{"formula": "RuN2", "sg": "Pnnm", "xc": "DFT (r2SCAN)", "absorption of a small sphere in water (400 to 700 nm) [μm²/μm³]": 15, "absorption of a small sphere in water (700 to 1350 nm) [μm²/μm³]": 4.7}
{"formula": "CaIn6Ga2", "sg": "C2/m", "xc": "DFT (r2SCAN)", "absorption of a small sphere in water (400 to 700 nm) [μm²/μm³]": 7.0, "absorption of a small sphere in water (700 to 1350 nm) [μm²/μm³]": 1.7}
{"formula": "Ca2Pd4Ga3", "sg": "Cmce", "xc": "DFT (r2SCAN)", "absorption of a small sphere in water (400 to 700 nm) [μm²/μm³]": 25, "absorption of a small sphere in water (700 to 1350 nm) [μm²/μm³]": 4.7}
{"formula": "LaCuAl2Si", "sg": "I4mm", "xc": "DFT (r2SCAN)", "absorption of a small sphere in water (400 to 700 nm) [μm²/μm³]": 13, "absorption of a small sphere in water (700 to 1350 nm) [μm²/μm³]": 4.8}
{"formula": "LaNiCu2", "sg": "R3m", "xc": "DFT (r2SCAN)", "absorption of a small sphere in water (400 to 700 nm) [μm²/μm³]": 18, "absorption of a small sphere in water (700 to 1350 nm) [μm²/μm³]": 5.0}
{"formula": "AuIn2Ga", "sg": "R3m", "xc": "DFT (r2SCAN)", "absorption of a small sphere in water (400 to 700 nm) [μm²/μm³]": 9.9, "absorption of a small sphere in water (700 to 1350 nm) [μm²/μm³]": 2.1}
{"formula": "YCuAgSi2", "sg": "I-4m2", "xc": "DFT (r2SCAN)", "absorption of a small sphere in water (400 to 700 nm) [μm²/μm³]": 15, "absorption of a small sphere in water (700 to 1350 nm) [μm²/μm³]": 6.4}
{"formula": "TaNi2Zn", "sg": "P4/mmm", "xc": "DFT (r2SCAN)", "absorption of a small sphere in water (400 to 700 nm) [μm²/μm³]": 19, "absorption of a small sphere in water (700 to 1350 nm) [μm²/μm³]": 4.7}
{"formula": "Sc4RhPd2", "sg": "Cmmm", "xc": "DFT (r2SCAN)", "absorption of a small sphere in water (400 to 700 nm) [μm²/μm³]": 24, "absorption of a small sphere in water (700 to 1350 nm) [μm²/μm³]": 6.1}
{"formula": "La6Mg5Ag", "sg": "Cmmm", "xc": "DFT (r2SCAN)", "absorption of a small sphere in water (400 to 700 nm) [μm²/μm³]": 22, "absorption of a small sphere in water (700 to 1350 nm) [μm²/μm³]": 5.0}
{"formula": "HfNb5", "sg": "Cmmm", "xc": "DFT (r2SCAN)", "absorption of a small sphere in water (400 to 700 nm) [μm²/μm³]": 16, "absorption of a small sphere in water (700 to 1350 nm) [μm²/μm³]": 3.2}
{"formula": "Ti2CoGa2", "sg": "I4_1/amd", "xc": "DFT (r2SCAN)", "absorption of a small sphere in water (400 to 700 nm) [μm²/μm³]": 11, "absorption of a small sphere in water (700 to 1350 nm) [μm²/μm³]": 3.0}